Computed values

At the ωB97M-V//r2SCAN+rVV10 level, the reaction O-Co(C5H5)* + HCOOH → O-Co(O2CH)* + CpH (co-reactant's ligand exchange; following O-H* + CoCp2 → O-Co(C5H5)* + CpH; the grafted Co is bonded to one O and one OH of the surface) on α-cristobalite SiO2(101) surface with a single-silanol density of 4.9 nm⁻² (1.63 nm² cell) (remark: not checked against measurements; its electronic state is in doubt; the reference surface isn't in its lowest form) shows an adsorption energy before reaction (negative if bound) of -0.89 eV, a reaction energy (from the separated reactants to the separated products) of -0.42 eV, a reaction energy (from the separated reactants to the separated products, at the best site found) of -0.52 eV and a reaction energy (from the separated reactants to the adsorbed products, before desorption) of -0.54 eV.
At the DFT-r2SCAN level, Ar_{i} diffusion in RuSi (Pm-3m, cubic) (at rest Ar takes a site of Si and pushes that atom out) (remark: not checked against measurements; the small cell strains the interstitial, raising its energy; the small cell strains the saddle, raising its energy) shows a migration barrier for diffusion in three dimensions (without zero-point energy) of 1.60 eV and a migration barrier for diffusion in three dimensions (with zero-point energy) of 1.58 eV.
According to DFT-PBEsol, the band of the Hf-O stretch of O bonded to C and Hf (mixed with the motion of the slab's own bonds; skeletal bend at Al bonded to six O; 2 modes per cell) at the reacting site after the step O-H* + Hf(OMe)4 → O-Hf(OMe)3* + MeOH on hydroxylated α-Al2O3(0001) with a bridging OH density of 15.3 nm⁻² (1.4 nm² cell) (remark: not checked against measurements; the product may have lower forms; less sure, as it couples to atoms that were held; rough, from few k-points) has an infrared intensity (per cell, summed over both in-plane directions) of 210 km/mol.
According to HSEsol, the H–La complex (H_{i}–La_{Hf}) in HfSiO4 (I41/amd, tetragonal) (in its lowest form at each charge) (remark: the supercell may bias an open shell's anisotropy; not checked against measurements) has a slope of the formation energy with tensile biaxial strain in the (001) plane (charge +1, Fermi level at the valence band top) of -314 meV/%, a slope of the formation energy with tensile strain under uniaxial stress along [100] (charge +1, Fermi level at the valence band top, minimum over orientations) of -179 meV/% and a slope of the formation energy with tensile strain under uniaxial stress along [100] (charge +1, Fermi level at the valence band top, maximum over orientations) of -117 meV/%.
According to rev-vdW-DF2, the reaction CH3OH* → CH3* + OH* on Si/Ti-terminated C54-TiSi2(131) (axes a < b < c) (remark: not checked against measurements) has a reaction energy (each species adsorbed separately) of -1.24 eV.
At the DD-PBE0 on HSE06 geometries level, Si-site Se (Se_{Si}) in zinc-blende Si0.5Ge0.5 (an ordered alloy, charge +1, spin 1/2, about Td symmetry, nucleus: Si with 4 Ge at 2.40 Å, 5.92 Å from the atom with the most spin, mean of 12 alike) (remark: the isotropic part lacks core polarization) shows an isotropic ²⁹Si hyperfine coupling a of -13.3 MHz and an axial ²⁹Si hyperfine coupling b (A∥ = a + 2b) of -0.64 MHz.
At the RPBE//rev-vdW-DF2 level, Si3H8 on the Si-terminated RhSi(011) surface (MnP type, axes b < a < c) with a precoverage of 12.6 Si per nm² (1.58 nm² cell) (remark: the same calculation in rev-vdW-DF2 missed its lab check on clean surfaces; an adsorbed state may be short-lived; it may split as it lands; the search may have missed a lower arrangement of the layer; it binds differently on the clean surface) shows a change in adsorption energy from the clean surface (positive if weaker) of 0.16 eV.
At the harmonic transition-state theory on RPBE//rev-vdW-DF2 level, the reaction CH3N(CH2)CH2* → CH3N(CH)CH2* + H* on Pt(111) shows a log10 of the forward rate constant in s⁻¹ (200 °C) of 9.2, a log10 of the forward rate constant in s⁻¹ (300 °C) of 10.1, a log10 of the forward rate constant in s⁻¹ (400 °C) of 10.8 and a log10 of the backward rate constant in s⁻¹ (300 °C, per site at unit coverages) of 5.0.